First-principles data

MgZnScAlS₅ in P2₁/m, no. 11 was studied in optB86b-vdW, where its magnetization M equals 0.00 Bohr magnetons per atom.
Within r2SCAN, cobalt distannide (CoSn₂) in I4/mcm, no. 140 is found to have a modulus of rigidity of 67 GPa and a tensile modulus of 165 GPa.
Sc₂IrO₆ in P3̄1m, no. 162 was studied in r2SCAN (remark: the magnetic order is undecided), where its largest local moment equals 0.96 Bohr magnetons and its saturation magnetization equals 0.00 T.
W₄Tc (231) in I4/m, no. 87 was studied in r2SCAN, where its surface energy equals 3.60 J m-2.
Within r2SCAN, SrLa₃SbSe₄ in Pnma, no. 62 is found to have a magnetization M of 0.00 Bohr magnetons per atom.
ThCr₂Si₂ in I4/mmm, no. 139 was studied in r2SCAN, where its magnetization M equals 0.00 Bohr magnetons per atom.
Within r2SCAN, delafossite copper(I) gallium oxide (011̄2) in R3̄m, no. 166 is found to have a surface energy of 0.86 J m-2.
Within HSE06+D3, GaTe₂O₄F₃ in Pc, no. 7 is found to have a magnetization M of 0.00 Bohr magnetons per atom.
Within r2SCAN, MgNb₂Si in I4/mcm, no. 140 is found to have a ρ_calc of 5.85 g/cm3, an energy above the convex hull of competing phases of 379 meV atom⁻¹, an atomization energy per atom of 4.92 eV/atom and a D(E_F) of 0.71 per eV per atom.
Within r2SCAN+DMFT at 600 K, paramagnetic, Sr₃Tc₄O₁₂ in Im3̄m, no. 229 (double counting: following, bands: r2scan, kelvin: 600) is found to have a DMFT bandgap E_g in the PM phase of 0.0 eV, a DMFT persistent local moment of 1.00 Bohr magnetons and an instantaneous on-site magnetic moment m_inst (DMFT) of 1.98 Bohr magnetons.
Tm₂GeTe₄ in P2/c, no. 13 was studied in r2SCAN+rVV10, where its formation enthalpy equals -1.11 eV/atom.
TiNb₂S₄ in Pnnm, no. 58 (double counting: fixed, bands: pbesol, kelvin: 600) was studied in PBEsol+DMFT at 600 K with a fixed double counting, paramagnetic, where its DMFT bandgap E_g in the PM phase equals 0.0 eV, its effective mass enhancement from dynamical mean-field theory equals 1.85, its γ_DMFT per f.u. equals 9.1 mJ/(mol K²), its largest long-lived local moment along one axis in paramagnetic DMFT equals 0.78 Bohr magnetons and its maximum instantaneous local moment along a single axis (DMFT) equals 1.72 Bohr magnetons.